Task: estimate the TASK result for KCa<sub>2</sub>Si<sub>3</sub>O<sub>8</sub>(OH) (P-1, triclinic).
Answer: calculated energy difference ΔE<sub>g</sub> between the smallest direct and fundamental band gaps in TASK 0.02 eV

Q: What does r²SCAN+U give for the molybdenum oxide Mo<sub>2</sub>O<sub>3</sub> (R-3c, rhombohedral)?
A: The volume per atom is 12.0 Å³/atom.

Q: What does DFT (r2SCAN) give for hexagonal ScRuSi?
A: The density ρ is 6.28 g/cm^3, the ΔE vs. competing phases is -89 meV atom⁻¹, the crystal binding energy relative to isolated atoms is 5.97 eV atom⁻¹ and the density of states at the Fermi energy is 0.21 per eV per atom.

Task: estimate the r²SCAN+U result for the manganese tin fluoride MnSnF<sub>4</sub> (P-1, triclinic).
Answer: density ρ 4.73 g/cm^3 and ΔE vs. competing phases 18 meV atom⁻¹

Task: estimate the DFT (r2SCAN) result for intermetallic Mn<sub>4</sub>Co<sub>5</sub>Ga (P4/mmm, tetragonal).
Answer: ΔH<sub>f</sub> -0.14 eV atom⁻¹

Q: What does DFT (r2SCAN) give for the (010) face of intermetallic Ca<sub>2</sub>Rh<sub>3</sub>Ga<sub>5</sub> (Ibam, orthorhombic)?
A: The energy of hydrogen adsorption with the regularized-restored SCAN (r²SCAN) functional is -0.22 eV, the energy of sulfur adsorption with the regularized-restored SCAN (r²SCAN) functional is -1.623 eV and the r²SCAN adsorption energy difference ΔE_H* − ΔE_S* is 1.40 eV.

Task: estimate the r²SCAN+rVV10 result for the (201) face of scandium sulfide Sc<sub>4</sub>S<sub>3</sub> (Cmmm, orthorhombic).
Answer: surface formation energy 0.89 J/m2

Task: estimate the DFT (r2SCAN) result for the (10-12) face of intermetallic Nb<sub>2</sub>FeCo<sub>3</sub> (P6<sub>3</sub>/mmc, hexagonal).
Answer: surface formation energy 2.75 J/m2

Task: estimate the r²SCAN+rVV10 result for the sodium zinc antimonide Na<sub>3</sub>ZnSb<sub>3</sub> (C2/m, monoclinic).
Answer: bulk modulus K 30 GPa

Q: What does revTPSS give for Nb2WMo (Immm)?
A: The density ρ is 11.75 g/cm^3 and the density of states at the Fermi energy is 0.58 per eV per atom.

Q: What does DFT (r2SCAN) give for the hafnium aluminum germanide Hf<sub>24</sub>AlGe<sub>15</sub> (Imm2, orthorhombic)?
A: The calculated energy band gap is 0.00 eV.

Q: What does a hydrogen-like model (on r²SCAN+rVV10's band mass) give for Po on Bi's site in YBi2O4I (P4/mmm) (remark: a hydrogen-like estimate)?
A: The deepest defect level from the nearest band edge (HSE06) is 0.01 eV and the dopant donor level below the CBM (HSE06) is 0.01 eV.

Task: estimate the DFT (r2SCAN) result for the cobalt zirconium oxide CoZr<sub>15</sub>O<sub>32</sub> (P1, triclinic).
Answer: volume per atom 11.2 Å³/atom

Q: What does DFT (r2SCAN) give for a single scandium impurity atom in manganese iron silicide Mn<sub>3</sub>FeSi<sub>4</sub> (R3, rhombohedral)?
A: The ΔH<sub>sol</sub>(Sc) is 0.57 eV, the solution energy of Sc at the solubility limit is 2.17 eV and the volume change per Sc solute atom is 9.8 Å^3.

Task: estimate the hybrid DFT (HSE06) result for the nickel manganese rhodium oxide Ni<sub>8</sub>MnRh<sub>15</sub>O<sub>32</sub> (P1, triclinic) (remark: the magnetic order is undecided).
Answer: magnetic moment 0.07 μB per atom

Q: What does DFT (r2SCAN) give for Sc<sub>5</sub>AsS<sub>4</sub> (Immm, orthorhombic)?
A: The magnetic moment is 0.00 μB per atom.

Q: What does DFT (r2SCAN) give for the scandium platinum germanide Sc<sub>2</sub>PtGe (Amm2, orthorhombic)?
A: The volume per atom is 18.9 Å³/atom.

Task: estimate the DFT (r2SCAN) result for intermetallic La<sub>4</sub>Ni<sub>3</sub>Au (Pmm2, orthorhombic).
Answer: ΔH<sub>f</sub> -0.40 eV atom⁻¹

Q: What does DFT (r2SCAN) give for the (01-12) surface of Sc4In2O9 (P-3c1)?
A: The valence band maximum below the vacuum level is 5.81 eV.

Q: What does r²SCAN+rVV10 give for intermetallic Gd<sub>2</sub>Os (I4/mmm, tetragonal)?
A: The energy barrier for interlayer sliding is 7.54 meV/Å² and the sliding energy barrier (higher value if there are two interlayer gaps) is 7.54 meV/Å².

Q: What does G0W0 from r²SCAN give for NbSiO<sub>4</sub> (I4<sub>1</sub>/amd, tetragonal) (start: r²SCAN)?
A: The r2SCAN+G0W0 band gap is 2.39 eV, the minimum spin-conserving direct band gap (r2SCAN+G0W0) is 2.72 eV, the exchange splitting of the conduction band minimum from G0W0 on top of r2SCAN is 0.00 eV and the spin splitting ΔE<sub>VBM</sub> (G₀W₀/r²SCAN) is 0.00 eV.

Task: estimate the DFT (r2SCAN) result for B<sub>2</sub>AsP (I-42d, tetragonal).
Answer: G-modulus 155 GPa and Young's modulus of elasticity 349 GPa

Task: estimate the r²SCAN+rVV10 result for the thallium praseodymium telluride TlPrTe<sub>2</sub> (R-3m, rhombohedral) (remark: 4f moments left out).
Answer: magnetic moment 0.00 μB per atom

Task: estimate the r²SCAN+rVV10 result for NaMgP (P4/nmm).
Answer: ΔH<sub>f</sub> -0.76 eV atom⁻¹

Q: What does DFT (r2SCAN) give for intermetallic Mg<sub>17</sub>CdAl<sub>11</sub> (Cm, monoclinic)?
A: The ΔH<sub>f</sub> is -0.02 eV atom⁻¹.

Task: estimate the DFT (r2SCAN) result for Ca<sub>3</sub>Pd<sub>4</sub>Si<sub>4</sub>N<sub>3</sub> (I4/mmm, tetragonal).
Answer: formation energy E<sub>f</sub> of the most favorable swap defect between two different elements 3.12 eV

Task: estimate the r²SCAN+rVV10 result for Zr<sub>5</sub>SiSb<sub>3</sub> (P6<sub>3</sub>/mcm, hexagonal).
Answer: magnetic moment 0.00 μB per atom

Task: estimate the r²SCAN, with faces that a learned potential relaxed and DFT didn't result for La<sub>3</sub>B<sub>2</sub>N<sub>4</sub> (Immm, orthorhombic).
Answer: E<sub>form</sub> of a 5 nm particle from MLFF-relaxed slabs not re-relaxed in DFT -1.347 eV atom⁻¹

Q: What does r²SCAN, harmonic give for Ag<sub>2</sub>InBSe<sub>4</sub> (I-4, tetragonal)?
A: The lowest zone-centre optical mode frequency calculated with r2SCAN (negative if imaginary) is 19 cm-1, the max. phonon frequency at q = 0 (r2SCAN, without NAC) is 530 cm-1, the lowest cell-doubling phonon frequency (r2SCAN, negative if imaginary) is 24 cm-1, the most negative vibrational frequency with the r2SCAN meta-GGA (0 if all frequencies are real) is 0 cm-1, the max. phonon freq. (r2SCAN) is 559 cm-1 and the avg. phonon freq. (DFT, r2SCAN) is 176 cm-1.

Task: estimate the hybrid DFT (HSE06) result for InGa3O6 (Cm).
Answer: electron Fermi-surface complexity factor calculated with the HSE06 hybrid functional 1, effective mass m* of electrons along the axis of smallest mass from the HSE06 hybrid functional 0.26 m₀, HSE06 electron effective mass along the heaviest direction 0.28 m₀, assured Fermi surface complexity factor for electrons from HSE06 1, assured electron DOS mass m<sub>de</sub> calculated with the HSE06 hybrid functional 0.27 m₀ and HSE06 minimum same-k energy spacing from the lowest conduction band to the next near the conduction band minimum (up to 5 eV) 3.91 eV

Task: estimate the r²SCAN, against HSE06's band edges result for Mn at the P position in lanthanum phosphide LaP<sub>7</sub> (P2<sub>1</sub>/c, monoclinic).
Answer: donor ionization energy ΔE<sub>D</sub> from the conduction band edge 1.10 eV, energy of the defect's acceptor level (E<sub>VBM</sub> = 0) 1.04 eV, deepest defect energy level (above the VBM or below the CBM, whichever is closer) 0.40 eV, peak emission energy E<sub>em</sub> of the defect 0.85 eV and classical carrier capture barrier ΔE<sub>b</sub> 0.97 eV

Task: estimate the r²SCAN+U result for the thulium chromium oxide TmCrO<sub>3</sub> (Pnma, orthorhombic).
Answer: elongation of the equilibrium crystal shape 1, Wulff shape flatness 1.06, percentage area of the main crystallographic form in the equilibrium habit 69 %, weighted surface energy of the Wulff shape 1.83 J/m2, E<sub>form</sub> (5 nm NP) -3.128 eV atom⁻¹ and Wulff shape sphericity Ψ 0.914